Calculated properties

| Crystal | Symmetry | Case | Method | Remark | Result |
|---|---|---|---|---|---|
| Hf₄TeSe₃ | No. 5 | +0.8% isotropic strain within the (010) plane | PET-OMAD-S (machine-learned potential) | - | energy relative to the unstrained structure 1.787 meV/atom; direction-averaged in-plane stress σ_ip (positive for tension) 1.783 GPa |
| HgZn₃S₃Te | No. 160 | -1.6% isotropic strain within the (0001) plane | Stillinger-Weber (force field) | - | energy relative to the unstrained structure 2.973 meV/atom; direction-averaged in-plane stress σ_ip (positive for tension) -0.955 GPa |
| SnGe₄Se₅ | No. 71 | uniaxial ε_[001] = +2%, ε_⊥ = 0 | DFT (PBEsol) | - | energy relative to the unstrained structure 3.044 meV/atom; applied uniaxial stress (σ > 0 for tension) 2.228 GPa |
| BiNi₂GaO₆ | No. 146 | -3.6% (112̄0) biaxial strain, out-of-plane dimension fixed | MACE-MPA-0 (machine-learned potential) | - | energy relative to the unstrained structure 39.06 meV/atom; direction-averaged in-plane stress σ_ip (positive for tension) -16.79 GPa |
| Be₄Zn₂Se₅Te | No. 156 | +1% (0001) biaxial strain, out-of-plane dimension fixed | DFT (PBEsol) | - | energy relative to the unstrained structure 1.876 meV/atom; direction-averaged in-plane stress σ_ip (positive for tension) 1.596 GPa |
| SnSb₃ | No. 166 | uniaxial strain ∥ [112̄0]: -1% | SevenNet-l3i5 (machine-learned potential) | - | energy relative to the unstrained structure 0.361 meV/atom; applied uniaxial stress (σ > 0 for tension) -0.366 GPa |
| RuIn₃ | No. 136 | +1.5% isotropic strain within the (110) plane | DFT (PBEsol) | - | energy relative to the unstrained structure 4.956 meV/atom; direction-averaged in-plane stress σ_ip (positive for tension) 2.545 GPa |
| α-WO₃ | No. 130 | uniaxial strain ∥ [001]: +1.5% | PET-OMAD-S (machine-learned potential) | - | energy relative to the unstrained structure 1.480 meV/atom; applied uniaxial stress (σ > 0 for tension) 2.177 GPa |
| Si₂CN₄ | No. 41 | uniaxial ε_[010] = +1%, ε_⊥ = 0 | r2SCAN+rVV10 | - | energy relative to the unstrained structure 1.882 meV/atom; applied uniaxial stress (σ > 0 for tension) 4.663 GPa |
| Zn7CuO8 | P4/mmm | -1% biaxial strain in the (110) plane | SevenNet-l3i5 (machine-learned potential) | - | energy relative to the unstrained structure 1.617 meV/atom; direction-averaged in-plane stress σ_ip (positive for tension) -2.559 GPa |
| TaNbMo₈ | No. 83 | -0.5% isotropic strain within the (100) plane | CHGNet 0.3.0 (machine-learned potential) | - | energy relative to the unstrained structure 0.465 meV/atom; direction-averaged in-plane stress σ_ip (positive for tension) -0.906 GPa |
| TiMnCrO₆ | No. 149 | +2.4% [0001]/[11̄00] shear strain | SevenNet-l3i5 (machine-learned potential) | not the ground state; doubtful: the cells may differ in a second way, such as a distortion that only some of them made, so their differences needn't come from the stated change | energy relative to the unstrained structure 0.950 meV/atom; stress in shear 1.695 GPa |
| willemite-II Si3N4 | I-43d | +1.5% biaxial strain in the (001) plane, other dimensions held | GFN1-xTB (tight binding) | - | energy relative to the unstrained structure 6.845 meV/atom; direction-averaged in-plane stress σ_ip (positive for tension) 6.803 GPa |
| Pt₃Pd₂In | No. 70 | -3% isotropic strain within the (001) plane | DFT (PBEsol) | doubtful | energy relative to the unstrained structure 25.30 meV/atom |
| WTi2Mo2C5 | R3m | -3.6% biaxial strain in the (0001) plane, other dimensions held | PET-OMat-S (machine-learned potential) | - | energy relative to the unstrained structure 59.07 meV/atom; direction-averaged in-plane stress σ_ip (positive for tension) -27.75 GPa |
| zinc-blende HgSe | No. 216 | +3.6% [110]/[001] shear strain | DFT (r2SCAN) | - | energy relative to the unstrained structure 2.473 meV/atom; stress in shear 0.757 GPa |
| In₃GaAs₄ | No. 38 | +3% isotropic strain within the (001) plane | DFT (r2SCAN) | - | energy relative to the unstrained structure 15.18 meV/atom; direction-averaged in-plane stress σ_ip (positive for tension) 2.759 GPa |
| vacancy-ordered double perovskite Rb₂PtCl₆ | - | +1% isotropic strain within the (001) plane | DFT (r2SCAN) | - | energy relative to the unstrained structure 0.413 meV/atom; direction-averaged in-plane stress σ_ip (positive for tension) 0.232 GPa |
| Ga2Al3P5 | Cm | +0.75% uniaxial strain along [100] | GFN1-xTB (tight binding) | - | energy relative to the unstrained structure 0.441 meV/atom; applied uniaxial stress (σ > 0 for tension) 0.866 GPa |
| L12 TiPd₃ | - | uniaxial ε_[111] = -3.6%, ε_⊥ = 0 | MACE-MPA-0 (machine-learned potential) | - | energy relative to the unstrained structure 23.62 meV/atom; applied uniaxial stress (σ > 0 for tension) -14.61 GPa |
| SiO2 | P21/c | -0.75% biaxial strain in the (100) plane | DFT (PBEsol) | - | energy relative to the unstrained structure 0.050 meV/atom; direction-averaged in-plane stress σ_ip (positive for tension) -0.158 GPa |
| galena (PbS) | No. 225 | +0.5% isotropic strain within the (110) plane | DFT (PBEsol) | - | energy relative to the unstrained structure 0.444 meV/atom; direction-averaged in-plane stress σ_ip (positive for tension) 0.569 GPa |
| Sr₄MgZnSb₄ | No. 8 | +1.5% isotropic strain within the (001) plane | DFT (r2SCAN) | - | energy relative to the unstrained structure 2.935 meV/atom; direction-averaged in-plane stress σ_ip (positive for tension) 0.955 GPa |
| InGa₃AlSb₅ | No. 8 | uniaxial strain ∥ [11̄00]: -1.5% | DFT (PBEsol) | - | energy relative to the unstrained structure 1.569 meV/atom; applied uniaxial stress (σ > 0 for tension) -1.090 GPa |
| TiAu₄ | No. 87 | uniaxial strain ∥ [110]: -3% | DFT (PBEsol) | - | energy relative to the unstrained structure 5.341 meV/atom; applied uniaxial stress (σ > 0 for tension) -3.350 GPa |
| Ir₃Te₄ | No. 166 | +1.6% (112̄0) biaxial strain, out-of-plane dimension fixed | DFT (PBEsol) | doubtful: two programs disagree under PBEsol | energy relative to the unstrained structure 5.216 meV/atom |
| NbCoCu₄ | No. 216 | +3% isotropic strain within the (001) plane | r2SCAN+rVV10 | - | energy relative to the unstrained structure 21.48 meV/atom; direction-averaged in-plane stress σ_ip (positive for tension) 8.969 GPa |
| Ag3PO4 | P-43n | +1.5% biaxial strain in the (001) plane | MACE-MPA-0+D3(BJ) (machine-learned potential) | - | energy relative to the unstrained structure 1.638 meV/atom; direction-averaged in-plane stress σ_ip (positive for tension) 1.268 GPa |
| Rh₂Pd₃ | No. 166 | uniaxial strain ∥ [11̄00]: +1.6% | PET-OMat-S (machine-learned potential) | - | energy relative to the unstrained structure 2.243 meV/atom; applied uniaxial stress (σ > 0 for tension) 3.019 GPa |
| rhombohedral Al4C3 | R-3m | +3.6% shear strain between [1-100] and [11-20] | PET-OMAD-S (machine-learned potential) | - | energy relative to the unstrained structure 4.176 meV/atom; stress in shear 3.276 GPa |
| Mg₄SiGeO₈ | No. 216 | -0.75% isotropic strain within the (001) plane | PET-OMAD-S (machine-learned potential) | - | energy relative to the unstrained structure 1.112 meV/atom; direction-averaged in-plane stress σ_ip (positive for tension) -2.451 GPa |
| ZrPtAl | P-62m | -1% uniaxial strain along [1-100] | DFT (PBEsol) | - | energy relative to the unstrained structure 0.738 meV/atom; applied uniaxial stress (σ > 0 for tension) -0.977 GPa |